| formula | symmetry | theory | result |
|---|---|---|---|
| rutile-type palladium(II) fluoride | P4₂/mnm | r²SCAN | distance to the next valence band of its spin 0.37 eV |
| AgBr₆CuRb | Cm | r²SCAN+rVV10 | distance to the next valence band of its spin 0.21 eV |
| Na2Mn(SO4)2·4H2O | P21/c | r²SCAN+U | distance to the next valence band of its spin 0.00 eV; distance to the valence top of the other spin 1.33 eV |
| manganese(III) hydrogen pyrophosphate | P2₁/c | r²SCAN+U | distance to the next valence band of its spin 0.00 eV |
| EuF₁₀K₅Li₂ | Pnma | r²SCAN | distance to the next valence band of its spin 0.00 eV; distance to the valence top of the other spin 0.97 eV |
| MoO₆Sr₄ | C2/c | r²SCAN+U | distance to the next valence band of its spin 0.00 eV |
| ordered Rb₀.₂₅K₀.₇₅O₂ | I4/mmm | r²SCAN | distance to the next valence band of its spin 0.24 eV |
| CuFNbO₃ | P-1 | r²SCAN | distance to the next valence band of its spin 0.16 eV |
| LiCaCeCl6 | P-31c | r²SCAN+U | distance to the next valence band of its spin 0.00 eV; distance to the valence top of the other spin 1.89 eV |
| AmCl₈Fr₂ | C2/m | r²SCAN+rVV10 | distance to the next valence band of its spin 0.21 eV |
| AgF₆Ir | I-4m2 | r²SCAN | distance to the next valence band of its spin 0.33 eV |
| C₁₂H₁₂Cl₄Cu₂N₆ | C2/c | r²SCAN+rVV10 | distance to the next valence band of its spin 0.00 eV |
| Ag₂NpS₆Sc₂ | C2/m | r²SCAN | distance to the next valence band of its spin 0.06 eV |
| Be₄H₁₂Pu | Im-3 | r²SCAN | distance to the next valence band of its spin 0.00 eV |
| AuCl₄K₂ | P4/mmm | r²SCAN+rVV10 | distance to the next valence band of its spin 1.54 eV |
| Bi3OsO7 | P21 | r²SCAN | distance to the next valence band of its spin 0.00 eV |
| Ca3FeAlZr2SiO12 | I-42d | r²SCAN+U | distance to the next valence band of its spin 0.00 eV |
| clinopyroxene cobalt metagermanate | - | r²SCAN+U | distance to the next valence band of its spin 0.12 eV |
| C₂H₆MnO₆S | Fddd | r²SCAN+U+rVV10 | distance to the next valence band of its spin 0.00 eV |
| Y2MgIrO6 | R3 | r²SCAN | distance to the next valence band of its spin 0.08 eV |
| cuprous chromite | C2/m | r²SCAN+U | distance to the next valence band of its spin 0.00 eV |
| La3MnFeS7 | P63 | r²SCAN | distance to the next valence band of its spin 0.00 eV |
| ordered Cs₁.₅Rb₀.₅CoBr₄ | P-3m1 | r²SCAN+U+rVV10 | distance to the next valence band of its spin 0.00 eV |
| CrCsP₂S₃Se₄ | C2 | r²SCAN+rVV10 | distance to the next valence band of its spin 0.10 eV |